Q: What does r²SCAN+rVV10 give for La₂CaSrTe₄ (space group P2/m, #10)?
A: The formation energy per atom is -1.87 eV/atom.

Task: estimate the r2SCAN result for Zn₃PtPd₁₂ (space group P4/mmm, #123).
Answer: formation energy per atom -0.25 eV/atom

Task: estimate the r²SCAN+rVV10 result for CdH2SBr2 (space group Cmc21).
Answer: formation energy per atom -0.57 eV/atom

Q: What does r2SCAN give for PbAgK₂F₈ (space group P1̄, #2)?
A: The formation energy per atom is -2.25 eV/atom.

Q: What does r²SCAN+rVV10 give for YAgBi2 (space group P4/nmm)?
A: The formation energy per atom is -0.54 eV/atom.

Task: estimate the r2SCAN result for Pd₂ZnRb₂O₆ (space group C2/m, #12).
Answer: formation energy per atom -1.09 eV/atom

Q: What does r2SCAN give for Pd12In3Sn (space group P4/mmm)?
A: The formation energy per atom is -0.48 eV/atom.

Task: estimate the r2SCAN result for Co₂ScB₂C (space group I4/mmm, #139).
Answer: formation energy per atom -0.42 eV/atom

Q: What does r2SCAN give for Sn₃Pd₂Mg₄ (space group C2/m, #12)?
A: The formation energy per atom is -0.37 eV/atom.

Task: estimate the r²SCAN+U result for Ni₂Tl₂TeO₆ (space group C2/m, #12).
Answer: formation energy per atom -1.14 eV/atom

Q: What does r2SCAN give for Al₂InAuBa (space group I4mm, #107)?
A: The formation energy per atom is -0.54 eV/atom.

Q: What does r2SCAN give for PdCoLa₂ (space group Amm2, #38)?
A: The formation energy per atom is -0.35 eV/atom.

Q: What does r²SCAN+rVV10 give for PaMg₂Tl₃Se₆ (space group C2/m, #12)?
A: The formation energy per atom is -1.14 eV/atom.

Task: estimate the r²SCAN+rVV10 result for Na₃IBr₆ (space group P2₁/c, #14).
Answer: formation energy per atom -1.03 eV/atom

Task: estimate the r²SCAN+rVV10 result for K₂Ni(C₄O₂S₂)₂·2H₂O (space group P2₁/c, #14).
Answer: formation energy per atom -0.61 eV/atom

Task: estimate the r²SCAN+rVV10 result for Ba₆PSe₂Br₃ (space group C2/m, #12).
Answer: formation energy per atom -2.08 eV/atom

Q: What does r2SCAN give for CuPd₃La₂Sb₄ (space group P4̄m2, #115)?
A: The formation energy per atom is -0.86 eV/atom.

Q: What does r2SCAN give for MgScY₂ (space group P4mm, #99)?
A: The formation energy per atom is 0.00 eV/atom.

Q: What does r2SCAN give for PuMg₃N₄ (space group P2/c, #13)?
A: The formation energy per atom is -1.04 eV/atom.

Task: estimate the r2SCAN result for K3TmSi2O7 (space group P63/mcm).
Answer: formation energy per atom -2.97 eV/atom

Task: estimate the r²SCAN+rVV10 result for MnCuP₂Se₆ (space group C2, #5).
Answer: formation energy per atom -0.32 eV/atom

Task: estimate the r2SCAN result for Pd₈CaBaB₂ (space group P6/mmm, #191).
Answer: formation energy per atom -0.56 eV/atom

Task: estimate the r2SCAN result for Ta5Tc3 (space group P4/mmm).
Answer: formation energy per atom -0.48 eV/atom

Q: What does r2SCAN give for Pt₄SrB (space group P6/mmm, #191)?
A: The formation energy per atom is -0.71 eV/atom.